{"compound": "D03 CoFe3", "space_group": "Fm-3m", "system": "(110) facet, 6.0-Å-thick slab", "method": "DFT-PBE", "E_surf [J m⁻²]": 2.43}
{"compound": "CHf2N", "space_group": "R-3m", "system": "Zr(Hf) (next to 6 C), biaxial ε∥ = -0.5% in (0001) ({111} in cubic indices), 25% Zr", "method": "DFT-PBEsol", "density of states N(E) averaged over approximately EF ± 0.4 eV [states/eV per atom]": 0.241}